First-principles data

Within r²SCAN+rVV10, Zr(NMe2)4 adsorbed on hydroxylated monoclinic HfO2(001), with 7.6 bridging OH per nm² (molecular adsorption, coverage 0.95 nm⁻²) (remark: at best metastable, as a reacted form is lower in r2SCAN+rVV10) is found to have a min. d(N–Hf), adsorbate N to surface Hf of 2.36 Å, a min. d(Zr–O), adsorbate Zr to surface O of 2.19 Å, a largest change in Zr-N bond length on adsorption of 0.320 Å, a largest change in C-N bond length on adsorption of 0.029 Å and a largest change in C-H bond length on adsorption of -0.011 Å. The band of the Mo-Cl stretch of Cl bonded to Mo and Ti (mixed with the motion of the slab's own bonds; 2 modes per cell) at the reacting site after the step MoO2Cl2 → MoO2Cl* + Cl* on uncovered TiN(100) (1.2 nm² surface cell) was studied in rev-vdW-DF2 (remark: such values missed their lab check in r2SCAN+rVV10; the product may have lower forms; less sure, as it couples to atoms that were held), where its ω_harm (intensity-weighted mean) equals 337 cm-1. The band of the Si-O stretch of OH bonded to Si (mixed with the bend of OH bonded to Si; motion of the slab's own bonds; 6 modes per cell) at the reacting site before the step O-H* + Mo(NMe2)4 → O-Mo(NMe2)3* + HNMe2 on α-cristobalite SiO2(101) with 4.9 single silanols per nm² (1.6 nm² cell) was studied in r²SCAN+rVV10 (remark: not checked against measurements), where its infrared band strength per cell for out-of-plane polarisation equals 480 km/mol. Within r²SCAN, Si3N4 in P31c (α-Si3N4-type structure, in shear on (0001) along [-12-10], other stresses relaxed) (remark: the indices depend on the axes' setting, which may be turned 180° about c from the usual one) is found to have an energy increase ΔE relative to the unsheared crystal at 21% shear strain of 190.6 meV/atom, an energy increase ΔE relative to the unsheared crystal at 24.5% shear strain of 257.0 meV/atom, an energy increase ΔE relative to the unsheared crystal at 28% shear strain of 332.2 meV/atom, an energy increase ΔE relative to the unsheared crystal at 29.8% shear strain of 372.6 meV/atom and an energy increase ΔE relative to the unsheared crystal at 30.6% shear strain of 392.2 meV/atom. The C–vacancy complex (C_B–V_B) in c-BN (charge -1, spin 1/2, about Cs symmetry, nucleus: N with 3 B at 1.47 to 1.48 Å, 2.75 Å from the atom with the most spin, mean of 2 alike) was studied in HSE, where its ¹⁴N principal hyperfine coupling constant (smallest in magnitude) equals 6.10 MHz, its intermediate-magnitude principal value of the ¹⁴N hyperfine tensor equals 6.15 MHz, its principal ¹⁴N hyperfine coupling constant of largest magnitude equals 19.5 MHz and its core-polarization contribution to the ¹⁴N isotropic hyperfine coupling constant equals -4.14 MHz. Within PBEsol on HSE06 geometries, Ag on C's site in C in Fd-3m (charge +1, spin 1, about C3v symmetry, nucleus: C with 4 C at 1.53 to 1.55 Å, 2.29 Å from the atom with the most spin, mean of 3 alike) is found to have an isotropic ¹³C hyperfine coupling constant of 10.3 MHz, a ¹³C anisotropic hyperfine parameter b (A∥ = a + 2b) of 1.65 MHz and a local spin population from Voronoi analysis of 0.025 electrons. The Si–vacancy complex (Si_Ge–V_Ge) in Ge (net magnetization 0 μB (q = 0), 1 μB (q = -1), metastable geometry for q = -1) was studied in DD-r²SCAN (remark: the spin is unsure; the pair isn't bound at some charges; depends on the cell's size; such values missed their lab check), where its vertical emission energy for recombination of a conduction band electron with the defect in charge state 0 equals 0.49 eV, its vertical optical ionization energy, electron to the conduction band, initial charge state -1 equals 0.53 eV, its vertical transition energy for radiative hole capture, initial charge state -1 equals 0.18 eV and its vertical optical ionization energy, hole to the valence band, initial charge state 0 equals 0.21 eV. Within r²SCAN, the O interstitial (Oᵢ) in ZnSe (zinc selenide) (remark: the spin is unsure; a lower state may be missing) is found to have a number of unpaired electrons in the +1 charge state of 1, a number of unpaired electrons in the 0 charge state of 0.0, a number of unpaired electrons in the -2 charge state of 0.0 and a μ_O in the PAW sphere at defect charge state q = +1 of 0.13 μB. the gas-phase ligand exchange GeH2Cl2 + BH3 → GeH3Cl + BH2Cl was studied in transition-state theory with Eckart tunneling on PBE0-D3(BJ)//ωB97X-D3(BJ) (remark: not checked against measurements), where its log10(k_∞/cm³ molecule⁻¹ s⁻¹) at 100 °C equals -15.9, its log10(k_∞/cm³ molecule⁻¹ s⁻¹) at 200 °C equals -15.3, its log10(k_∞/cm³ molecule⁻¹ s⁻¹) at 300 °C equals -14.9 and its log10(k_∞/cm³ molecule⁻¹ s⁻¹) at 400 °C equals -14.6. K at the Ga position (K_Ga) in Ga₇AlAs₈ (gallium aluminum arsenide) in F4̄3m, #216 (ordered alloy, 24g site, 4 As nearest neighbours at a mean 2.46 Å, under the growth conditions most favourable to the defect, Δμ_K = -1.08 eV, Δμ_Ga = -0.71 eV) was studied in r²SCAN with HSE06 band edges (remark: not converged with the cell's size; not checked against measurements), where its formation energy in the -1 charge state with the Fermi level at the valence band maximum equals 4.34 eV, its formation energy in the -2 charge state with the Fermi level at the valence band maximum equals 5.22 eV and its midgap formation energy equals 3.60 eV. Within PBEsol on HSE06 geometries, the Fe–Si complex (Fe_Ga–Si_Ga) in GaN (gallium nitride) (charge +1, spin 5/2, about C1 symmetry, nucleus: Ga with 4 N at 1.93 to 2.01 Å, 3.15 Å from the atom with the most spin) (remark: the isotropic part lacks core polarization) is found to have a gallium-69 contact hyperfine constant of 11.7 MHz and an anisotropic part (A∥ − a_iso)/2 of the ⁶⁹Ga hyperfine interaction of 1.23 MHz. Within r²SCAN, 1L CuBiP₂Se₆ (CuInP₂S₆ prototype) (in a form with the mobile ion in the middle plane, moved towards the other metal, on the polar form's lattice) (remark: not checked against measurements) is found to have an E_rel (reference: polar phase) of 56.76 meV per 10-atom cell.